Simulation summary

| crystal | space group | system | method | remark | spin density integrated over the atom's Voronoi cell [electrons] |
|---|---|---|---|---|---|
| m-hafnium dioxide | - | Sr_Hf-F_O complex, charge 0, spin 1/2, on the O site with 3 Hf at a mean 2.08 Å, about C1 symmetry, nucleus: Hf with 7 O at 1.97 to 2.32 Å, 2.1 Å from the atom with the most spin | PBEsol on HSE06 geometries | this charge is never the stable one | -0.009 |
| zinc-blende Si0.5Ge0.5 | #216 | H_i-Sn_Ge complex, an ordered alloy, charge 0, spin 1/2, about C3v symmetry, nucleus: Si with 3 Ge at 2.39 to 2.40 Å and 1 Sn at 2.55 Å, 2.55 Å from the atom with the most spin, mean of 3 alike | PBEsol on HSE06 geometries | this charge is never the stable one; sensitive to the k-mesh | 0.022 |